Computed values

compound  symmetry  theory  modulus of elasticity in shear [GPa]  Young's modulus [GPa]
Mn₃Se₄O₁₂  P2₁/c  r²SCAN+U+rVV10  29  71
SrNaAsO₄  P6₁  DFT (r2SCAN)  29  74
AlLa₃S₆  Cmc2₁  DFT (r2SCAN)  25  65
Hf₆ON  R3̄  DFT (r2SCAN)  89  225